Compound & Space group & Functional & Result \\
\hline
PtTiY & P4/nmm, #129 & AM05 & density of states N(E) averaged over approximately EF ± 0.2 eV 1.043 states/eV per atom \\
ditantalum silicide & I4/mcm, #140 & PBEsol+SOC & density of states N(E) averaged over approximately EF ± 0.2 eV 0.442 states/eV per atom \\
NiRh2InC & P4/mmm, #123 & HISS & density of states N(E) averaged over approximately EF ± 0.2 eV 0.205 states/eV per atom; Voigt–Reuss–Hill shear modulus 82.09 GPa; Hill-averaged Young's modulus 221.3 GPa; C11 436.2 GPa; C12 181.6 GPa; C13 157.5 GPa \\
VSi & P2_13, #198 & PBEsol & density of states N(E) averaged over approximately EF ± 0.2 eV 0.492 states/eV per atom \\